1. α-Al2O3 (R-3c), vanadium (V, which isn't a vacancy) on Al's site, charge +1, spin 1/2, about C1 symmetry: r2SCAN on HSE06 geometries sum of Al atomic spin populations 0.01 electrons, sum of O atomic spin populations 0.03 electrons, sum of V atomic spin populations 0.96 electrons